DFT results

Calculations on a ZrSSe (Se-Zr-S from the bottom) on SnS₂ bilayer in AbC AbC stacking (site letters run upward, cations lowercase and anions uppercase, layers constrained to equal in-plane lattice constants) with rev-vdW-DF2 (remark: not checked against measurements) yield an absolute VBM position (referenced to the vacuum above) of -5.975 eV and an energy of the conduction band bottom with the top-side vacuum level set to zero of -5.488 eV.
With rev-vdW-DF2, we obtain for a bilayer of BiTeBr (Te-Bi-Br from the bottom) in AbC BcA stacking (stacking listed bottom to top, anions in uppercase) (remark: not checked against measurements) an absolute VBM position (referenced to the vacuum above) of -6.680 eV and an energy of the conduction band bottom with the top-side vacuum level set to zero of -5.698 eV.
With rev-vdW-DF2 with spin-orbit coupling, we obtain for a parallel bilayer of H-WTe2 on ZrS2 in AbC AbA stacking (sites lettered from the bottom, anions in capitals, strained to a common lattice) (remark: not checked against measurements; rough, as the gap is nearly or fully closed) a valence band maximum at the K point with respect to the top-surface vacuum level of -4.680 eV, a wavefunction weight on layer 1 from the bottom at the valence band edge E_v of 1 %, a wavefunction weight on layer 2 from the bottom at the valence band edge E_v of 99 %, a M-valley conduction band edge E_c relative to the vacuum level on the upper side of -4.914 eV, a fraction of the CBM state localized on layer 1 from the bottom of 95 % and a fraction of the CBM state localized on layer 2 from the bottom of 5 %.
Calculations on a ZrSSe (Se-Zr-S from the bottom) on GaSe bilayer in AbbA BaC stacking (site letters run upward, cations lowercase and anions uppercase, layers constrained to equal in-plane lattice constants) with optB86b-vdW (remark: not checked against measurements) yield an absolute VBM position (referenced to the vacuum above) of -5.863 eV and an energy of the conduction band bottom with the top-side vacuum level set to zero of -5.264 eV.
With DFT-LDA, we obtain for 6-layer WS₂ with the layer registry AbA/BcB/CaC/BcB/AbA/BcB (stacking listed bottom to top, anions in uppercase) (remark: not checked against measurements) an absolute VBM position (referenced to the vacuum above) of -5.242 eV and an energy of the conduction band bottom with the top-side vacuum level set to zero of -4.331 eV.
With r²SCAN+rVV10, we obtain for an antiparallel bilayer of H-WTe2 on GaS in AbbA CbC stacking (sites lettered from the bottom, anions in capitals, strained to a common lattice) (remark: not checked against measurements) a valence band maximum at the K point with respect to the top-surface vacuum level of -4.901 eV, a wavefunction weight on layer 1 from the bottom at the valence band edge E_v of 0.00 %, a wavefunction weight on layer 2 from the bottom at the valence band edge E_v of 100 %, a CBM energy at the K point referenced to the top-surface vacuum level of -3.791 eV, a fraction of the CBM state localized on layer 1 from the bottom of 0.00 % and a fraction of the CBM state localized on layer 2 from the bottom of 100 %.
With r²SCAN+rVV10, we obtain for a single GaSe-type AlS layer on a single PtS₂ layer in antiparallel orientation and AbC BaaB registry (site letters run upward, cations lowercase and anions uppercase, layers constrained to equal in-plane lattice constants) (remark: not checked against measurements) a valence-band maximum (VBM) energy referenced to the upper vacuum level, at a fraction 0.27 of the path from Γ to K of -6.188 eV, a wavefunction weight on layer 1 from the bottom at the valence band edge E_v of 52 %, a wavefunction weight on layer 2 from the bottom at the valence band edge E_v of 48 %, a CBM energy vs. the upper vacuum level (at 0.46 of Γ→M) of -4.494 eV, a fraction of the CBM state localized on layer 1 from the bottom of 98 % and a fraction of the CBM state localized on layer 2 from the bottom of 2 %.
Calculations on a CuInP2S6-type monolayer of AgSbP2S6 (relaxed from a polar start) with r2SCAN meta-GGA (remark: not checked against measurements; it has no polar well) yield an absolute VBM position (referenced to the vacuum above) of -6.079 eV and an energy of the conduction band bottom with the top-side vacuum level set to zero of -4.136 eV.